First-principles data

Crystal	System	Theory	Remark	Result
the reaction CH3CHC* → CH2CHC* + H* on Si-terminated hexagonal MoSi2(10-11)	-	rev-vdW-DF2	not checked against measurements	reaction energy (each species adsorbed separately) 0.12 eV
Ir(CH2CHCH2)2(a) → Ir(CH2CHCH2)(a) + CH2CHCH2(a) on the iridium (111) surface	-	r²SCAN+rVV10//rev-vdW-DF2	this method puts whole depositions too far uphill	reaction energy (each species adsorbed separately) -0.19 eV
(100)-oriented ZrN with a clean surface	etch step SF6(g) → 2 F (each on 1 Zr) + SF4 (on 1 Zr), where the SF4 is held only through its F, with no bond from its S to the surface (SF6 breaking its S-F bond), 1.36 nm² slab cell	RPBE//r²SCAN+rVV10	not checked against measurements; its electronic state is in doubt	reaction energy (from the separated reactants to the product) -6.39 eV
reaction CO* → C* + O* on Si-terminated tetragonal WSi2(112)	-	optB88-vdW//rev-vdW-DF2	not checked against measurements; the surface itself rearranges	reaction energy (each species adsorbed separately) -0.78 eV
the reaction CH3NH* → CH2NH* + H* on Si-terminated CoSi2(111)	-	rev-vdW-DF2	not checked against measurements	reaction energy (each species adsorbed separately) 0.44 eV
the reaction H2* → 2 H* on Ru(0001) precovered with 1.3 (Cp) per nm²	1.59 nm² cell	optB88-vdW//rev-vdW-DF2	not checked against measurements	reaction energy (each species adsorbed separately) -0.70 eV
amorphous Al2O3 with 7.2 OH per nm²	reaction HfI4 → HfI3* + I*, 1.11 nm² cell	HSE06-D3(BJ)//r²SCAN+rVV10	not checked against measurements; one patch of a glass that a learned potential made; other bonds change too; the slab has a lower form	reaction energy (from the separated reactants to the adsorbed products) -2.69 eV
(2×1)-reconstructed Si(100) carrying one F on every dimer atom	etch step (*Ge)(*Si)SiF2 + F2(g) → (*Si)SiF3 + *GeF (F2 breaking the Si-Ge back bond; once the site has reacted with 1 F2; Ge in place of one of the site's Si neighbours), 1.18 nm² slab cell	ωB97M-V//r²SCAN+rVV10	not checked against measurements; a ligand bridges two atoms, which the equation doesn't show	reaction energy (from the separated reactants to the product) -7.07 eV
β-ZrF4(100) with one added ZrF4 unit	ligand transfer F* + Hacac → acac* + HF, which hands acac to the added Zr atom (originally bonded to 6 F), 1.54 nm² slab cell	r²SCAN+rVV10	not checked against measurements; a surface atom is also pulled from its site	reaction energy (from the separated reactants to the separated products) -0.57 eV; reaction energy (from the separated reactants to the adsorbed products, before desorption) -1.35 eV; desorption energy of the gaseous product 0.78 eV
cyclo[CH(O)CHCHCHCH](ads) → CHCHCHCHCHO(ads) on Ni(111)	-	optB88-vdW//rev-vdW-DF2	not checked against measurements	reaction energy (each species adsorbed separately) -0.19 eV
α-cristobalite SiO2(101) at a hydroxyl coverage of 4.9 nm⁻² (one OH per silanol Si)	reaction O-SiH(NMe2)2* + NH2 → O-SiH(NMe2)(NMeCH2)* + NH3 (hydrogen abstraction by a radical; following O-H* + SiH(NMe2)3 → O-SiH(NMe2)2* + HNMe2; the grafted Si is bonded to one O of the surface), A_cell = 1.63 nm²	HSE06-D3(BJ)//r²SCAN+rVV10 with a ωB97M-V cluster correction	not checked against measurements	reaction energy (from the separated reactants to the separated products) -0.69 eV; reaction energy (from the separated reactants to the adsorbed products, before desorption) -0.84 eV; desorption energy of the gaseous product 0.15 eV
splitting of surface-bound SiCl into adsorbed chlorine and silicon atoms on Cu(111)	-	rev-vdW-DF2	not checked against measurements	reaction energy (each species adsorbed separately) 0.25 eV
amorphous MoO3 with 4.1 × 10¹⁴ OH/cm² (model of Mo native oxide)	reaction O-H* + Hf(NMe2)4 → O-Hf(NMe2)3* + HNMe2 (Hf(NMe2)4 = tetrakis(dimethylamido)hafnium) at a full inhibitor layer of (dimethylamino)trimethylsilane (bound by SiMe3(NMe2) + H* → SiC3H9* + C2H7N; 2.7 per nm²), in-plane cell area 1.46 nm²	HSE06-D3(BJ)//r²SCAN+rVV10	not checked against measurements; a surface atom is drawn up, over an unknown barrier; its electronic state is in doubt; may be too low, as electrons probably enter the slab's coarsely sampled conduction band; one patch of a glass that a learned potential made	reaction energy (from the separated reactants to the adsorbed products) -1.61 eV; reaction energy (from the separated reactants to the separated products) -0.87 eV
elementary step Ta((CH3)3CNH2)(NH)* → Ta(NH)* + (CH3)3CNH2* over ε-TaN(10-11) with N termination	-	rev-vdW-DF2	this method puts whole depositions too far uphill	reaction energy (each species adsorbed separately) -0.22 eV
bare Co(0001) slab	reaction Mo(MeCp)(CO)2(NO) → Mo(MeCp)(CO)2* + NO* (Mo(MeCp)(CO)2(NO) = dicarbonyl(methylcyclopentadienyl)(nitrosyl)molybdenum), in-plane cell area 0.84 nm²	rev-vdW-DF2//r²SCAN+rVV10	not checked against measurements; other bonds change too	reaction energy (from the separated reactants to the adsorbed products) -3.26 eV
clean TiN (100) facet	reaction Mo(PhEt)2 → C16H19Mo* + H* (by C-H scission, on the surface's metal atoms; Mo(PhEt)2 = bis(ethylbenzene)molybdenum), in-plane cell area 1.16 nm²	r²SCAN+rVV10	not checked against measurements; a structure isn't fully relaxed	reaction energy (from the separated reactants to the adsorbed products) -0.21 eV
AlF3(a) → AlF2(a) + F(a) on the Mo(321) facet	-	optB88-vdW//rev-vdW-DF2	this method puts whole depositions too far uphill	reaction energy (each species adsorbed separately) -0.12 eV
hydroxylated m-ZrO2(-111) slab carrying 4.5 bridging OH per nm²	reaction O-H* + Ru(tmm)(CO)3 → O-Ru(CO)3(tmm·H)* (Ru(tmm)(CO)3 = tricarbonyl(trimethylenemethane)ruthenium) at a full inhibitor layer of butanal (bound by butanal + H* → C4H9O*; 3.0 per nm²), less one molecule per cell,, in-plane cell area 1.33 nm²	optB88-vdW//r²SCAN+rVV10	not checked against measurements	reaction energy (from the separated reactants to the adsorbed products) -0.70 eV
amorphous Si3N4 with 4.3×10¹⁴ cm⁻² NH2 and 4.3×10¹⁴ cm⁻² NH	reaction NH2* + MeSO3H → O3SMe* + NH3 (MeSO3H = methanesulfonic acid), in-plane cell area 1.16 nm²	HSE06-D3(BJ)//r²SCAN+rVV10	not checked against measurements; its edge-sharing tetrahedra may be unusually reactive; one patch of a glass that a learned potential made; the slab has a lower form	reaction energy (from the separated reactants to the adsorbed products) -1.43 eV; reaction energy (from the separated reactants to the separated products) -1.08 eV; desorption energy of the gaseous product 0.35 eV
TaBr5 + AlCl3 → AlBrCl3 + TaBr4 reaction with all species adsorbed on Al-terminated Al3Ta(110)	-	r²SCAN+rVV10//rev-vdW-DF2	this method puts whole depositions too far uphill	reaction energy (each species adsorbed separately) -0.75 eV
Cu2O(100) with 5.6 bridging OH per nm² (a model of copper's native oxide)	reaction Hf(NMe2)4 → Hf(NMe2)3* + NMe2* (Hf(NMe2)4 = tetrakis(dimethylamido)hafnium) at a full inhibitor layer of bis(dimethylamino)dimethylsilane (bound by SiMe2(NMe2)2 + H* → SiC4H12N* + C2H7N; 1.4 per nm²), 1.43 nm² cell	optB88-vdW//r²SCAN+rVV10	not checked against measurements; in the adsorbed product the ligand only bridges to the surface	reaction energy (from the separated reactants to the adsorbed products) 0.66 eV
bare W(110) slab	reaction [C2H3O2]* + Mo(MeCp)(CO)2(NO) → [C2H3O2]Mo(MeCp)(CO)(NO)* + CO (Mo(MeCp)(CO)2(NO) = dicarbonyl(methylcyclopentadienyl)(nitrosyl)molybdenum) at a full inhibitor layer of acetic acid (bound by AcOH → C2H3O2* + ½ H2; 7.4 per nm²), in-plane cell area 1.48 nm²	rev-vdW-DF2//r²SCAN+rVV10	not checked against measurements	reaction energy (from the separated reactants to the adsorbed products) 0.95 eV; reaction energy (from the separated reactants to the separated products) 0.96 eV
the reaction MoH2* → MoH* + H* on Si-terminated Mo3Si(110)	-	rev-vdW-DF2	this method puts whole depositions too far uphill	reaction energy (each species adsorbed separately) 0.16 eV
reaction iPr-amd* → CH3CH(CH3)NC(CH2)NCH(CH3)CH3* + H* on Ni/Si-terminated NiSi(111)	iPr-amd: N,N'-diisopropylacetamidinate	optB88-vdW//rev-vdW-DF2	not checked against measurements	reaction energy (each species adsorbed separately) 0.18 eV
amorphous HfO2 surface with an OH density of 6.7 nm⁻²	reaction [C2H3O2]* + Ru(tmm)(CO)3 → [C2H3O2]Ru(tmm)(CO)2* + CO (Ru(tmm)(CO)3 = tricarbonyl(trimethylenemethane)ruthenium) at a full inhibitor layer of acetic acid (bound by AcOH + OH* → C2H3O2* + H2O; 6.7 per nm²), in-plane cell area 1.19 nm²	ωB97M-V//r²SCAN+rVV10	not checked against measurements; one patch of a glass that a learned potential made	reaction energy (from the separated reactants to the adsorbed products) 0.33 eV; reaction energy (from the separated reactants to the separated products) 0.59 eV
*H2O + *Cl → *HCl + *OH on the mixed Al/Ni-terminated NiAl(110) surface	-	r²SCAN+rVV10//rev-vdW-DF2	not checked against measurements	reaction energy (each species adsorbed separately) 0.79 eV
splitting of adsorbed SiH2Cl into adsorbed SiH2 and one chlorine adatom on the silicon-terminated (210) face of TiSi (axis lengths b < c < a)	-	optB88-vdW//rev-vdW-DF2	not checked against measurements	reaction energy (each species adsorbed separately) -0.17 eV
the reaction HfBr* → Hf* + Br* on Si-terminated HfSi(210) (axes b < c < a)	-	r²SCAN+rVV10//rev-vdW-DF2	this method puts whole depositions too far uphill	reaction energy (each species adsorbed separately) 1.15 eV
OH-terminated a-WO3 (4.1 OH/nm²) as a model for tungsten native oxide	reaction O-H* + Ru(acac)3 → O-Ru(acac)2* + Hacac (Ru(acac)3 = tris(acetylacetonato)ruthenium), in-plane cell area 1.46 nm²	HSE06-D3(BJ)//r²SCAN+rVV10	not checked against measurements; one patch of a glass that a learned potential made	reaction energy (from the separated reactants to the separated products) -1.18 eV
reaction TiHCl3* + H* → TiCl3* + H2* on Al-terminated γ-TiAl(110)	-	RPBE//rev-vdW-DF2	this method puts whole depositions too far uphill; may include the slab's own magnetism	reaction energy (each species adsorbed separately) 0.79 eV
reaction CH2CCH* → CH2C* + CH* on Si/Ti-terminated C54-TiSi2(131) (axes a < b < c)	-	RPBE//rev-vdW-DF2	not checked against measurements	reaction energy (each species adsorbed separately) -0.01 eV
amorphous Ta2O5 surface with an OH density of 4.7 nm⁻²	reaction O-H* + HfCl4 → O-HfCl3* + HCl at a full inhibitor layer of bis(dimethylamino)dimethylsilane (bound by SiMe2(NMe2)2 + H* → SiC4H12N* + C2H7N; 3.1 per nm²), in-plane cell area 1.27 nm²	HSE06-D3(BJ)//r²SCAN+rVV10	not checked against measurements; one patch of a glass that a learned potential made; the separated products may be too high; the slab has a lower form	reaction energy (from the separated reactants to the separated products) 0.75 eV